Q: What does PBE give for a neutral Bi interstitial in GdPtBi in F-43m (24-atom cell) (remark: doubtful)?
A: The net μ$_{spin}$ per cell is 55.7 Bohr magnetons and the largest single-site spin moment (m$_{max}$) is 6.917 Bohr magnetons.

Task: estimate the PBEsol result for a neutral Cl vacancy (next to 2 Ti) in HfTiN2Cl2 in Pmm2 (24-atom cell) (remark: doubtful: the moment doesn't fit the electron count, so bands are partly filled on this k-mesh).
Answer: net μ$_{spin}$ per cell 0.778 Bohr magnetons and largest single-site spin moment (m$_{max}$) 0.168 Bohr magnetons

Q: What does r2SCAN give for Ga substituting for Zn in perovskite KZnF3 in Pm-3m (12.5% Ga) (remark: doubtful)?
A: The net μ$_{spin}$ per cell is 0.481 Bohr magnetons and the largest single-site spin moment (m$_{max}$) is 0.191 Bohr magnetons.

Task: estimate the PBE+U result for a neutral Fe$_\text{Bi}$ center (site 2 of 2) in scandium bismuth iron oxide (ScBi$_2$FeO$_6$) in R3, no. 146 (calculated in a cell of 30 atoms) (remark: not the ground state).
Answer: net μ$_{spin}$ per cell 20 Bohr magnetons and largest single-site spin moment (m$_{max}$) 4.268 Bohr magnetons

Q: What does r2SCAN give for a neutral V$_\text{Ni}$ center in nickel hafnium oxide (NiHfO$_3$) in R$\bar{3}$, no. 148 (calculated in a cell of 40 atoms)?
A: The net μ$_{spin}$ per cell is 12 Bohr magnetons and the largest single-site spin moment (m$_{max}$) is 1.660 Bohr magnetons.

Q: What does PBEsol give for a neutral Ge vacancy in Ge2SnSiO8 in Immm (36-atom cell)?
A: The net μ$_{spin}$ per cell is 3.916 Bohr magnetons and the largest single-site spin moment (m$_{max}$) is 0.485 Bohr magnetons.

Q: What does vdW-DF-cx give for a neutral V$_\text{Zn}$ center in cadmium zinc sulfide (Cd$_2$ZnS$_3$) in Imm2, no. 44 (calculated in a cell of 30 atoms) (remark: doubtful: the moment doesn't fit the electron count, so bands are partly filled on this k-mesh)?
A: The net μ$_{spin}$ per cell is 1.002 Bohr magnetons and the largest single-site spin moment (m$_{max}$) is 0.175 Bohr magnetons.

Task: estimate the PBE result for Pb substituting for Sc in zinc-blende ScN in F-43m (1 in 16).
Answer: net μ$_{spin}$ per cell 0.999 Bohr magnetons and largest single-site spin moment (m$_{max}$) 0.124 Bohr magnetons

Q: What does WC give for a Pb$_\text{Bi}$ center in α-BiFeO$_3$ (site fraction 1/6)?
A: The net μ$_{spin}$ per cell is 1 Bohr magnetons and the largest single-site spin moment (m$_{max}$) is 3.459 Bohr magnetons.

Q: What does PBEsol+U give for a Nb$_\text{Ti}$ center (6-fold site) in ordered Hf$_{0.5}$Ti$_{0.5}$O$_2$ in Cm, no. 8 (with 25% niobium)?
A: The net μ$_{spin}$ per cell is 1 Bohr magnetons and the largest single-site spin moment (m$_{max}$) is 0.430 Bohr magnetons.

Task: estimate the PBE result for a neutral V$_\text{Al}$ center (site 2 of 3) in ordered Ga$_{0.5}$Al$_{0.5}$As in P1, no. 1 (calculated in a cell of 24 atoms) (remark: doubtful).
Answer: net μ$_{spin}$ per cell 0.004 Bohr magnetons and largest single-site spin moment (m$_{max}$) 0.001 Bohr magnetons

Q: What does PBE give for a Sn$_\text{In}$ center in chalcopyrite AgInSe$_2$ in I$\bar{4}$2d, no. 122 (site fraction 1/8) (remark: doubtful)?
A: The net μ$_{spin}$ per cell is 0.500 Bohr magnetons and the largest single-site spin moment (m$_{max}$) is 0.063 Bohr magnetons.

Q: What does r2SCAN give for a Ga$_\text{Si}$ center in ordered Ge$_{0.5}$Si$_{0.5}$O$_2$ in I$\bar{4}$, no. 82 (site fraction 1/5)?
A: The net μ$_{spin}$ per cell is 1 Bohr magnetons and the largest single-site spin moment (m$_{max}$) is 0.192 Bohr magnetons.

Q: What does MS2 give for a Fe$_\text{Ga}$ center in 2H-GaAs (with 25% iron) (remark: doubtful: the moment doesn't fit the electron count, so bands are partly filled on this k-mesh)?
A: The net μ$_{spin}$ per cell is 3.376 Bohr magnetons and the largest single-site spin moment (m$_{max}$) is 3.015 Bohr magnetons.

Task: estimate the LDA result for a neutral V$_\text{S}$ center (site 3 of 3) in TiSnS$_3$Se in P3m1, no. 156 (calculated in a cell of 24 atoms) (remark: doubtful: the moment doesn't fit the electron count, so bands are partly filled on this k-mesh).
Answer: net μ$_{spin}$ per cell 1.031 Bohr magnetons and largest single-site spin moment (m$_{max}$) 0.291 Bohr magnetons

Task: estimate the PBEsol result for Si substituting for Al in LaYAl2O6 in R32 (1 in 8) (remark: doubtful).
Answer: net μ$_{spin}$ per cell 0.402 Bohr magnetons and largest single-site spin moment (m$_{max}$) 0.022 Bohr magnetons